Computed values

r2SCAN run on HfRhAs in Pnma finished: occupation n_5d per Hf atom = 3.1, centroid of the occupied Hf 5d PDOS (EF = 0) = -3.13 eV, occupation n_4d per Rh atom = 8.3, centroid of the occupied Rh 4d PDOS (EF = 0) = -3.02 eV, occupation n_4s per As atom = 1.4, centroid of the occupied As 4s PDOS (EF = 0) = -12.75 eV
r2SCAN run on AgAs2O6 in C2/c finished: occupation n_4d per Ag atom = 9.4, VBM-referenced center of mass of the occupied Ag 4d partial DOS = -2.59 eV, occupation n_4s per As atom = 0.5, VBM-referenced center of mass of the occupied As 4s partial DOS = -9.72 eV, occupation n_4p per As atom = 1.2, VBM-referenced center of mass of the occupied As 4p partial DOS = -5.78 eV
r2SCAN+rVV10 run on CsTlNpSe3 in P21/m finished: occupation n_5f per Np atom = 3.9, VBM-referenced center of mass of the occupied Np 5f partial DOS = -0.89 eV, occupation n_4p per Se atom = 4.6, VBM-referenced center of mass of the occupied Se 4p partial DOS = -1.76 eV
r2SCAN run on Co4Ni8Cu in C2/m finished: occupation n_3d per Co atom = 7.7, centroid of the occupied Co 3d PDOS (EF = 0) = -3.12 eV, occupation n_3d per Ni atom = 8.8, centroid of the occupied Ni 3d PDOS (EF = 0) = -2.41 eV, occupation n_3d per Cu atom = 9.7, centroid of the occupied Cu 3d PDOS (EF = 0) = -3.29 eV
r2SCAN run on LaNi6Si4 in P-6m2 finished: occupation n_3p per Si atom = 3.0, centroid of the occupied Si 3p PDOS (EF = 0) = -4.34 eV
r2SCAN+U run on Ba3U2O7 in C2 finished: occupation n_2p per O atom = 4.9, VBM-referenced center of mass of the occupied O 2p partial DOS = -4.61 eV
r2SCAN+rVV10 run on AgAl5Se8 in P-42m finished: occupation n_4d per Ag atom = 9.8, VBM-referenced center of mass of the occupied Ag 4d partial DOS = -3.17 eV, occupation n_3p per Al atom = 1.6, occupation n_4p per Se atom = 4.6, VBM-referenced center of mass of the occupied Se 4p partial DOS = -3.27 eV
r2SCAN+rVV10 run on IrIBr6 in C2/m finished: occupation n_5d per Ir atom = 7.4, centroid of the occupied Ir 5d PDOS (EF = 0) = -3.22 eV, occupation n_5p per I atom = 4.7, centroid of the occupied I 5p PDOS (EF = 0) = -2.34 eV, occupation n_4p per Br atom = 5.2, centroid of the occupied Br 4p PDOS (EF = 0) = -2.67 eV
r2SCAN run on Cu2As in P4/nmm finished: occupation n_3d per Cu atom = 9.7, centroid of the occupied Cu 3d PDOS (EF = 0) = -3.28 eV, occupation n_4s per As atom = 1.8, centroid of the occupied As 4s PDOS (EF = 0) = -11.43 eV, occupation n_4p per As atom = 4.0, centroid of the occupied As 4p PDOS (EF = 0) = -4.06 eV
r2SCAN run on YFePt6 in P4/mmm finished: occupation n_4d per Y atom = 2.2, centroid of the occupied Y 4d PDOS (EF = 0) = -3.42 eV, occupation n_3d per Fe atom = 6.3, centroid of the occupied Fe 3d PDOS (EF = 0) = -4.30 eV, occupation n_5d per Pt atom = 9.0, centroid of the occupied Pt 5d PDOS (EF = 0) = -3.35 eV
r2SCAN run on LaIrB in Cmce finished: occupation n_2p per B atom = 2.4, centroid of the occupied B 2p PDOS (EF = 0) = -3.39 eV
r2SCAN+U run on K3Cu2CrCl9 in C2/m finished: occupation n_3p per K atom = 6.0, centroid of the occupied K 3p PDOS (EF = 0) = -12.35 eV, occupation n_3d per Cu atom = 9.6, centroid of the occupied Cu 3d PDOS (EF = 0) = -2.49 eV, occupation n_3d per Cr atom = 4.4, centroid of the occupied Cr 3d PDOS (EF = 0) = -2.58 eV